Crystal, Case, Functional, Remark, Change in E_ads with respect to the pristine surface (positive = less strongly bound) [eV]
H₂ on ruthenium(10-15) with a chd precoverage of 1.8 per nm², "1.69 nm² cell, chd: 1,3-cyclohexadiene", optB88-vdW//rev-vdW-DF2, the same calculation in rev-vdW-DF2 missed its lab check on clean surfaces; an adsorbed state may be short-lived; it may split as it lands; the clean surface's cell may differ in width, 0.07
adsorbed MoCl₅ on Mo(321) with preadsorbed CH₃ at 7.2 per nm², periodic surface cell of 1.11 square nanometres, rev-vdW-DF2, "this method missed its lab check on clean surfaces; the layer rearranges into a higher form than its reference, and a lower one may exist; an adsorbed state may be short-lived; it may split as it lands; the search may have missed a lower arrangement of the layer", 4.18